Computed values

amorphous In-Ga-Zn-O (In:Ga:Zn = 1:2:1), In atom (with a share of the trapped electrons; neighbours O at 2.22, 2.23 and 2.45 Å; nearest metal Ga at 2.95 Å; 2.9 Å from the defect) at interstitial H (charge -1; as a hydroxyl; nearest metals Ga at 2.3 Å, In at 2.5 Å, Ga at 2.6 Å, In at 2.8 Å and Ga at 2.9 Å) by LAK on r2SCAN geometries (remark: such values missed their lab check, which had only other elements; a learned potential made the glass; it may ionize in a larger cell; metals trap two of the electrons, and in HSE06 such forms are almost never as stable as charge +1; includes a lasting rearrangement of the glass) -> ¹¹⁵In quadrupolar coupling constant C_Q 253 MHz, EFG tensor asymmetry 0.59